First-principles data

adsorbate-free Cu(111), surface Cu atom (bonded to 9 Cu, and to Si of the adsorbate; level with the adsorbate-free surface's top heavy atom; Cu-Cu 2.48 to 2.55 Å, Cu-adsorbate Si 2.26 Å) beside reacted Si(nPr)Cl3 (split into C3H7Cl2Si (on Cu) and Cl (on Cu)), surface concentration Γ = 1.14 nm⁻²
functional: r²SCAN ΔSCF on r²SCAN+rVV10 geometries
remark: its lab check passed, but had no case like this; other products may be lower
BE(Cu 2p3/2) relative to the Fermi edge with single-line experimental calibration: 933.23 eV
XPS chemical shift of Cu 2p3/2 from the substrate component: 0.42 eV
initial-state term of ΔEB(Cu 2p3/2) relative to the substrate line: 0.61 eV
final-state component of the Cu 2p3/2 CLS (referenced to the substrate line): -0.19 eV